## MgCaZnO3 in P3m1, neutral O monovacancy (next to 3 Mg and 1 Zn), 24-atom cell, from the pure elements
DFT-PBEsol results
E_f: 5.26 eV

## MoWS2Te2 in P-6m2, neutral Te monovacancy, under -0.75% of biaxial strain in the (0001) plane (on the ordered crystal's own axes), 24-atom cell, from the pure elements
PBE+D3(BJ) results
E_f: 1.84 eV

## Sn3GeO8 in Immm, neutral O monovacancy (site 2 of 3), 24-atom cell, from the pure elements
SevenNet-0 (machine-learned potential) results
E_f: 4.10 eV

## Mg2BiSb3O12 in Cmm2, neutral O vacancy (site 2 of 6), 36-atom cell, from the pure elements
DFT (LDA) results
remark: doubtful: it includes the strain energy of another functional's geometry
E_f: 3.53 eV

## TiSiC2 in P3m1, neutral Ti monovacancy (site 1 of 3), 36-atom cell, from the pure elements
DFT (r2SCAN) results
E_f: 8.41 eV

## InAs in Imm2, neutral In-on-As antisite defect, under +2.25% of biaxial strain in the (110) plane, 32-atom cell, As-rich
DFT-PBE results
remark: doubtful
E_f: 2.23 eV

## CsCaH3 in R-3m, neutral Ca monovacancy, under -1% of biaxial strain in the (111) plane (on the ordered crystal's own axes), 45-atom cell, from the pure elements
DFT-PBE results
remark: doubtful: it includes the strain energy of another functional's geometry
E_f: 6.97 eV

## MgZn4SSe4 in R3m, neutral Se vacancy (site 3 of 4), 30-atom cell, from the pure elements
DFT (LDA) results
remark: doubtful: it includes the strain energy of another functional's geometry
E_f: 4.04 eV

## BeCdZn2S4 in P3m1, neutral S self-interstitial, 32-atom cell, from the pure elements
DFT-PBEsol results
E_f: 1.40 eV

## In2Ga2Se3Te in P3m1, neutral Te monovacancy, under -3% of biaxial strain in the (0001) plane (on the ordered crystal's own axes), 32-atom cell, from the pure elements
PBE+D3(BJ) results
E_f: 0.45 eV

## In5Bi in R-3m, neutral In-on-Bi antisite defect, 24-atom cell, Bi-rich
vdW-DF-cx results
remark: doubtful: it includes the strain energy of another functional's geometry
E_f: 0.06 eV

## GeC in P3m1, neutral Ge vacancy (site 3 of 5), 30-atom cell, C-rich
DFT (r2SCAN) results
remark: doubtful: it includes the strain energy of another functional's geometry
E_f: 7.21 eV

## Sr2PdO3 in Immm, neutral O monovacancy (next to 1 Pd), under +3.6% of biaxial strain in the (001) plane, 30-atom cell, from the pure elements
SevenNet-l3i5 (machine-learned potential) results
E_f: 3.16 eV

## HfN in P6_3/mmc, neutral Hf monovacancy, under +1% of biaxial strain in the (0001) plane, 36-atom cell, Hf-rich
DFT-PBE results
remark: doubtful: it includes the strain energy of another functional's geometry
E_f: 3.56 eV

## zinc-blende SnC, neutral Sn monovacancy, 32-atom cell, Sn-rich
DFT-PBE results
E_f: 5.97 eV

## In5AlP4As2 in P3m1, neutral In self-interstitial, 36-atom cell, from the pure elements
WC results
remark: doubtful: it includes the strain energy of another functional's geometry
E_f: 2.22 eV

## ReTcO6 in P4/mmm, neutral Re-on-Tc antisite defect, 32-atom cell, from the pure elements
MACE-MPA-0 (machine-learned potential) results
E_f: -1.28 eV

## alpha-LiAlO2 in R-3m, neutral Li monovacancy, 28-atom cell, from the pure elements
r²SCAN+D4 results
remark: doubtful: it includes the strain energy of another functional's geometry
E_f: 5.48 eV

## Ta3NbO10 in Amm2, neutral O vacancy (site 1 of 6), 28-atom cell, from the pure elements
DFT-PBE results
E_f: 6.02 eV

## Ga3AsSb2 in I-4m2, neutral Sb-on-Ga antisite defect (next to 4 Sb), 30-atom cell, from the pure elements
PET-OMat-S (machine-learned potential) results
E_f: 1.63 eV

## In3AlO6 in R3, neutral O interstitial, 40-atom cell, from the pure elements
DFT (LDA) results
remark: doubtful: it includes the strain energy of another functional's geometry
E_f: 1.13 eV

## WRuSi in P31m, neutral W-on-Si antisite defect (3-fold site), 27-atom cell, from the pure elements
rev-vdW-DF2 results
remark: doubtful: it includes the strain energy of another functional's geometry
E_f: 2.20 eV

## tetragonal BaTiO3 in P4mm, neutral Ba vacancy, 30-atom cell, from the pure elements
SevenNet-0 (machine-learned potential) results
E_f: 8.14 eV

## CuAl4 in Immm, neutral Al monovacancy (next to 11 Al and 1 Cu), 35-atom cell, Al-rich
DFT-PBEsol results
E_f: 0.57 eV